Calculated properties

[DFT (r2SCAN)] orthorhombic Al2BeS4 (space group Pmn21, no. 31): mean atomic volume = 19.4 Å3/atom